{"compound": "SrCaMgPAs", "space_group": "Cmc21", "system": "+1.2% biaxial strain in the (100) plane", "method": "HSE06", "volume per atom [Å^3/atom]": 26}
{"compound": "RhAg3Cu4", "space_group": "P2/m", "system": "+2.4% biaxial strain in the (001) plane", "method": "HSE06", "theoretical energy gap [eV]": 0.0}
{"compound": "HfCu2Zn", "space_group": "P4/mmm", "method": "BEEF-vdW", "lowest optical phonon frequency at Γ (imaginary shown as negative) [cm⁻¹]": 116.1}
{"compound": "SnF4", "space_group": "C2/c", "method": "r2SCANh", "theoretical direct gap E_g,dir [eV]": 5.217}
{"compound": "VS2", "space_group": "P-3m1", "system": "on the lattice of SeS2", "method": "LDA+SOC", "density of electronic states g(E) within roughly 0.2 eV on either side of the Fermi level [states/eV per atom]": 0.843, "largest atomic spin magnetic moment [Bohr magnetons]": 1.088, "largest orbital moment magnitude on any atom [Bohr magnetons]": 0.014}
{"compound": "Al2SnTe", "space_group": "I-42d", "system": "on the lattice of Al2SnSe", "method": "TM", "remark": "doubtful: the result may have an error that comes from the set-up or the analysis", "effective mass of electrons [mₑ]": 0.50}
{"compound": "V2TiReS8", "space_group": "Amm2", "method": "HSE06+D3(BJ)", "remark": "doubtful: it includes the strain energy of another functional's geometry", "enthalpy of formation [eV atom⁻¹]": -1.1}
{"compound": "CaHF", "space_group": "P4222", "method": "DSH", "median energy of optical excitations [eV]": 12.32}
{"compound": "CaMg5Se6", "space_group": "C2/m", "method": "HSE06", "theoretical direct gap E_g,dir [eV]": 3.407, "m_h* (harmonic average over directions) [mₑ]": 0.379}
{"compound": "Ga7AlTe2Se6", "space_group": "P3m1", "method": "r2SCAN0", "theoretical energy gap [eV]": 2.4}
{"compound": "Fe6Co", "space_group": "R-3m", "method": "MEAM (force field)", "remark": "without LO-TO splitting", "top zone-centre optical mode [cm⁻¹]": 289}
{"compound": "C2H4N2Se2", "space_group": "P21/c", "system": "at 1 GPa", "method": "HSE06+D3", "remark": "doubtful", "m_h* (harmonic average over directions) [mₑ]": 2.017}